Calculated properties

At the r2SCAN+rVV10 level, AlHMe2 adsorbed on β-Si3N4(0001) with 6.0 NH2 and 6.0 NH per nm² (coverage 0.67 per nm², intact) (remark: not checked against measurements; counts from the monomer, though the vapour can be largely dimers) shows an adsorption energy E_ads (negative = exothermic) of -1.64 eV.
According to RPBE, CO on the clean Ta-terminated (0001) surface of θ-TaN (molecular adsorption, coverage 1.12 nm⁻²) (remark: the same calculation in r2SCAN+rVV10 missed its lab check; the surface is metastable, as it has a lower form) has an adsorption energy E_ads (negative = exothermic) of -2.23 eV.
According to HSE06-D3//r2SCAN+rVV10, MeOH adsorbed on Si(100)-(2×1), with one NH2 and one H on each dimer, and every NH2 on the same side of the row (molecular adsorption, coverage 0.85 nm⁻²) (remark: not checked against measurements) has an adsorption energy E_ads (negative = exothermic) of -0.59 eV.
At the RPBE//rev-vdW-DF2 level, TiCpCl3 adsorbed on N/Ti-terminated TiN(100) (remark: the same calculation in rev-vdW-DF2 missed its lab check) shows an E_ads (negative if bound) of -0.79 eV and an energy of formation from Ti(s), CH4(g), HCl(g) and H2(g) of 1.30 eV.
At the rev-vdW-DF2 level, AlBr adsorbed on Al-terminated Al3Ta(110) (remark: this method missed its lab check; the surface itself rearranges; some starts fell apart, so it may be short-lived) shows an E_ads (negative if bound) of -1.56 eV and a formation energy with Al(s), HBr(g) and H2(g) as reference states of -1.18 eV.
At the r2SCAN+rVV10//rev-vdW-DF2 level, adsorbed O2 on Rh(111) (remark: the same calculation in rev-vdW-DF2 missed its lab check; some starts fell apart, so it may be short-lived; the slab's lower magnetic state isn't used) shows an E_ads (negative if bound) of -1.71 eV and a formation energy relative to H2O(g) and H2(g) of 3.26 eV.
At the r2SCAN+rVV10//rev-vdW-DF2 level, Ir(acac)3 adsorbed on Ir(111) precovered with 1.9 acac per nm² (1.61 nm² cell, acac: acetylacetonate) (remark: the same calculation in rev-vdW-DF2 missed its lab check on clean surfaces) shows an E_ads (negative if bound) of -1.33 eV.
According to HSE06-D3//r2SCAN+rVV10, Hf(NEtMe)4 adsorbed on fluorinated monoclinic HfO2(-111), with 18.3 F per nm² (molecular adsorption, coverage 0.76 nm⁻²) (remark: not checked against measurements; the surface is metastable, as it has a lower form; a bond of the surface opens) has an adsorption energy E_ads (negative = exothermic) of -2.04 eV.